r2SCAN + transition-state theory run on doubly H-occupied O vacancy in a-InGaZnO4 (quench rate 270×10¹² K/s), site average (remark: a learned potential made the glass; not checked against measurements) finished: log₁₀(k/s⁻¹), 2 M–H → M–H + hydroxyl via the lowest barrier, charge state 0, 100 °C = -2.3, log₁₀(k/s⁻¹), 2 M–H → M–H + hydroxyl via the lowest barrier, charge state 0, 250 °C = 2.1, log₁₀(k/s⁻¹), 2 M–H → M–H + hydroxyl via the lowest barrier, charge state 0, 400 °C = 4.6